Formula & Case & Functional & Remark & Minimum adsorbate–surface O–Rh distance [Å] & Maximum O-C bond length within the adsorbate [Å] & C–H bond distance in the adsorbate [Å] \\
\hline
HCOO adsorbed on the MeCp-precovered Rh(211) surface (1.7 MeCp/nm²) & 1.78 nm² cell & rev-vdW-DF2 & the layer has a lower arrangement that the search missed & 2.10 & 1.27 & 1.11 \\